First-principles data

With LDA on r²SCAN+rVV10 geometries, we obtain for a short-circuited Pt(111)/Hf₀.₅Zr₀.₅O₂(111)/Pt(111) capacitor with the film in the ferroelectric Pca2_1 phase (6 cation planes thick, ordered alloy, fcc Pt strained to fit the film, abrupt single-domain model, polarization counted from cubic fluorite, polarized from bottom to top, with one O vacancy just above cation plane 5 from the bottom (by its place in the cubic fluorite), on a site that is fourfold in the bulk, one per 45 Å², neutral cell) (remark: not checked against measurements; an electrode reconstructed) a vacancy formation energy (relative to O2 at 0 K, uncorrected) of 5.61 eV. Calculations on an extra Pt atom in amorphous HfO2 (Fermi level at mid-gap) with DD-PBE0 on r²SCAN geometries (remark: not checked against measurements; a learned potential made the glass) yield a most stable charge state of 0.00 e. With r²SCAN+rVV10, we obtain for GaN(101̄0) with one NH₂ on each top Ga and one H on each top N, after 4.1 NH₂ per nm² are replaced by F (0.99 nm² supercell) a number of broken back bonds in the cell of 0. Calculations on the reaction O-ZnCl* + H2O → O-Zn(OH)* + HCl (co-reactant's ligand exchange; following O-H* + ZnCl2 → O-ZnCl* + HCl; the grafted Zn is bonded to one O and one OH of the surface) on amorphous InGaZnO₄ surface with 6.9 OH groups per square nanometer (cell area 1.16 nm²) with r²SCAN+rVV10 (remark: one patch of a glass that a learned potential made) yield a highest occupied level of the slab (before the step, relative to vacuum) of -6.32 eV, a lowest unoccupied level of the slab (before the step, relative to vacuum) of -4.49 eV, a highest occupied level of the slab (after the step, with any gaseous product gone, relative to vacuum) of -5.88 eV and a lowest unoccupied level of the slab (after the step, with any gaseous product gone, relative to vacuum) of -4.02 eV. Calculations on Si–As bond cleavage in SiF₃–AsH₂ (cluster model of As-doped Si) by aqueous OH⁻ (3 additional explicit water molecules, 1 M etchant, associative mechanism) with PBE0-D3(BJ)/SMD//B3LYP-D4 (remark: this method missed its lab check) yield a Gibbs energy of the reactant complex relative to the separated reactants (25 °C) of 35.2 kJ/mol, a Gibbs energy of the first intermediate relative to the separated reactants (adduct, 25 °C) of -60.3 kJ/mol, a Gibbs energy of the second transition state relative to the separated reactants (Si-As breaks, 25 °C) of -17.6 kJ/mol, a Gibbs energy of the second intermediate relative to the separated reactants (with the bond broken and a new group on the center, 25 °C) of -32.1 kJ/mol, a Gibbs energy of the third intermediate relative to the separated reactants (with the bond broken and a new group on the center, 25 °C) of -22.9 kJ/mol and a Gibbs energy of the product complex relative to the separated reactants (25 °C) of -126.3 kJ/mol. Calculations on magnesium on the silicon site complexed with phosphorus on the carbon site in 4H-carborundum (No. 186) (on the quasi-cubic site of C and the quasi-cubic site of Si, net spin 1 μB at charge 0 and 0 μB at charge -1) with HISS (remark: such values missed their lab check) yield a vertical emission energy if radiative (electron capture at charge 0) of 2.05 eV, a vertical photoionization energy (electron release from charge -1) of 3.01 eV, a vertical emission energy if radiative (hole capture at charge -1) of 0.67 eV and a vertical photoionization energy (hole release from charge 0) of 1.63 eV. With r²SCAN-D4//ωB97X-D3(BJ), we obtain for the reactant complex of the gas-phase ligand exchange Al(CH3)2Cl + Si(CH3)3(N(CH3)2) → Al(N(CH3)2)(CH3)2 + SiCl(CH3)3 (singlet spin state) (remark: not checked against measurements) an enthalpy at 298 K relative to the separated reactants of -117.3 kJ/mol. With optB88-vdW//rev-vdW-DF2, we obtain for RuOF₄* → RuF₄* + O* on Ru(0001) precovered with 15.7 Zn/nm² (supercell area of 1.02 nm²) (remark: the same calculation in rev-vdW-DF2 missed its lab check on clean surfaces' barriers; the barrier may be far too high, as the path may not begin at the reactant's lowest pose) an energy of the transition state relative to the gas-phase reactant of -2.62 eV.